According to DFT (r2SCAN), Cr at the coincidence interface of Mo(110) with Al-terminated α-Al2O3(0001) (most stable site, one solute atom per 0.77 nm², matched at 11:4 surface cells, rotated by 7.1°, Al2O3 strained by 2.4% and -3.9%) (remark: an idealized interface, with no sites tried inside the Al2O3) has a nearest O neighbor distance of the Cr solute of 1.98 Å, a nearest Mo neighbor distance of the Cr solute of 2.60 Å, a nearest Al neighbor distance of the Cr solute of 2.71 Å, a Bader charge of the Cr solute of 0.93 e, a Hirshfeld magnetic moment on the Cr solute atom of 2.90 μB and a Voronoi polyhedral volume of the Cr solute atom of 13.3 Å3.